Task: estimate the LDA on r2SCAN+rVV10 geometries result for a free-standing cubic (P$\bar{4}$3m) HfO$_{2}$(111) slab with 5 cation layers (with 4 H2O taken up on each face per 44 Å² cell) (remark: not checked against measurements).
Answer: energy of the parent bulk crystal relative to the bulk monoclinic (P21/c) phase 127.7 meV per cation

Q: What does one-shot HSE06 on r2SCAN+rVV10 orbitals and geometries give for a free-standing (110) film of 8 cation layers cut from cubic (Fm-3m) ZrO2 (with 3 H2O taken up on each face per 36 Å² cell) (remark: not checked against measurements)?
A: The energy of the parent bulk crystal relative to the bulk monoclinic (P21/c) phase is 174.4 meV per cation.